Calculated properties

Formula, Symmetry, Functional, Result
La3Mg2Pd3, P63/mcm, DFT-r2SCAN, "electrons per atom (filled shells, La 5d) 2.3; band centre from the Fermi level (filled shells, La 5d) -1.90 eV; electrons per atom (filled shells, La 4f) 0.2; band centre from the Fermi level (filled shells, La 4f) -1.96 eV; electrons per atom (filled shells, Pd 4d) 9.3; band centre from the Fermi level (filled shells, Pd 4d) -3.33 eV"
In₅RhY, P4/mmm, DFT-r2SCAN, "electrons per atom (filled shells, In 5p) 2.0; band centre from the Fermi level (filled shells, In 5p) -3.39 eV"
manganese pyroarsenate, C2/m, r²SCAN+U, "electrons per atom (filled shells, Mn 3d) 5.1; band centre from the valence band top (filled shells, Mn 3d) -2.02 eV; electrons per atom (filled shells, As 4s) 0.5; band centre from the valence band top (filled shells, As 4s) -9.93 eV; electrons per atom (filled shells, As 4p) 1.2; band centre from the valence band top (filled shells, As 4p) -6.16 eV"
NpKRbO₄, I4mm, r²SCAN+U, "electrons per atom (filled shells, Np 5f) 3.6; band centre from the valence band top (filled shells, Np 5f) -1.36 eV; electrons per atom (filled shells, O 2p) 4.7; band centre from the valence band top (filled shells, O 2p) -2.03 eV"
PdNiO₃, R3̄, r²SCAN+U, "electrons per atom (filled shells, Ni 3d) 8.2; band centre from the valence band top (filled shells, Ni 3d) -2.77 eV; electrons per atom (filled shells, Pd 4d) 7.9; band centre from the valence band top (filled shells, Pd 4d) -3.66 eV; electrons per atom (filled shells, O 2p) 4.9; band centre from the valence band top (filled shells, O 2p) -3.39 eV"
Ba2Cu4InGe3, P-4m2, DFT-r2SCAN, "electrons per atom (filled shells, In 5p) 2.4; band centre from the Fermi level (filled shells, In 5p) -2.90 eV; electrons per atom (filled shells, Ge 4s) 1.6; band centre from the Fermi level (filled shells, Ge 4s) -8.22 eV; electrons per atom (filled shells, Ge 4p) 3.5; band centre from the Fermi level (filled shells, Ge 4p) -2.39 eV"
AlIn₃La₃Ge₂, P6̄2m, DFT-r2SCAN, "electrons per atom (filled shells, La 5d) 2.2; band centre from the Fermi level (filled shells, La 5d) -2.38 eV; electrons per atom (filled shells, La 4f) 0.2; band centre from the Fermi level (filled shells, La 4f) -1.73 eV; electrons per atom (filled shells, In 5s) 1.1; band centre from the Fermi level (filled shells, In 5s) -5.88 eV"
Ag₄La₃Si₄, Immm, DFT-r2SCAN, "electrons per atom (filled shells, La 5d) 2.2; band centre from the Fermi level (filled shells, La 5d) -2.40 eV; electrons per atom (filled shells, La 4f) 0.2; band centre from the Fermi level (filled shells, La 4f) -1.80 eV; electrons per atom (filled shells, Ag 4d) 9.7; band centre from the Fermi level (filled shells, Ag 4d) -5.10 eV"
CoF2, Pnma, r²SCAN+U, "electrons per atom (filled shells, Co 3d) 7.1; band centre from the valence band top (filled shells, Co 3d) -2.09 eV; electrons per atom (filled shells, F 2p) 5.7; band centre from the valence band top (filled shells, F 2p) -4.02 eV"
C₁₆H₁₆Cl₄N₂O₆U, P1̄, r²SCAN+rVV10, "electrons per atom (filled shells, N 2p) 3.4; band centre from the valence band top (filled shells, N 2p) -6.64 eV; electrons per atom (filled shells, H 1s) 0.6; band centre from the valence band top (filled shells, H 1s) -5.93 eV; electrons per atom (filled shells, U 6d) 1.8; band centre from the valence band top (filled shells, U 6d) -2.56 eV"
thallium, P6₃/mmc, DFT-r2SCAN, "electrons per atom (filled shells, Tl 6s) 1.6; band centre from the Fermi level (filled shells, Tl 6s) -5.72 eV; electrons per atom (filled shells, Tl 6p) 1.5; band centre from the Fermi level (filled shells, Tl 6p) -3.22 eV"
C₂₆H₂₈Cl₂N₄O₂RuS₂, C2, r²SCAN+rVV10, "electrons per atom (filled shells, N 2p) 3.6; band centre from the valence band top (filled shells, N 2p) -5.02 eV; electrons per atom (filled shells, H 1s) 0.7; band centre from the valence band top (filled shells, H 1s) -6.59 eV; electrons per atom (filled shells, Ru 4d) 7.0; band centre from the valence band top (filled shells, Ru 4d) -1.69 eV"
KHf2N3, Cmcm, DFT-r2SCAN, "electrons per atom (filled shells, K 3p) 6.0; band centre from the valence band top (filled shells, K 3p) -13.36 eV; electrons per atom (filled shells, Hf 5d) 2.1; band centre from the valence band top (filled shells, Hf 5d) -2.53 eV; electrons per atom (filled shells, N 2p) 4.2; band centre from the valence band top (filled shells, N 2p) -1.98 eV"
SnErCsI₆, P312, r²SCAN+rVV10, "electrons per atom (filled shells, Cs 5p) 6.0; band centre from the valence band top (filled shells, Cs 5p) -7.80 eV; electrons per atom (filled shells, Er 5d) 1.8; electrons per atom (filled shells, Sn 5s) 2.0; band centre from the valence band top (filled shells, Sn 5s) -5.09 eV; electrons per atom (filled shells, Sn 5p) 1.6"
MnW₂TaB₄, Pmm2, DFT-r2SCAN, "electrons per atom (filled shells, B 2p) 2.6; band centre from the Fermi level (filled shells, B 2p) -5.55 eV"
FeH₁₀C₈O₁₂, P1̄, r²SCAN+U+rVV10, "electrons per atom (filled shells, Fe 3d) 6.1; band centre from the valence band top (filled shells, Fe 3d) -3.28 eV; electrons per atom (filled shells, H 1s) 0.4; band centre from the valence band top (filled shells, H 1s) -8.88 eV; electrons per atom (filled shells, C 2p) 2.1; band centre from the valence band top (filled shells, C 2p) -6.77 eV"